## Ta–O bond-breaking reaction of the Ta2O5 model cluster TaO(OH)2-OTaO(OH)2 with AcOH in water, with 3 extra explicit water molecules and 1 M etchant, route where the new group first attaches to the metal
LC-ωPBE-D3(BJ)/SMD//B3LYP-D4 results
remark: this method missed its lab check; includes the metal's uptake of water; the metal may hold too few waters; forms with a further bridge, which can be much lower, were left out
reactant-complex free energy at 25 °C, referenced to the free reactants: -76.2 kJ/mol
G(INT3) − G(separated reactants) at 25 °C with the bond intact and a new non-water group bound to the metal: -57.7 kJ/mol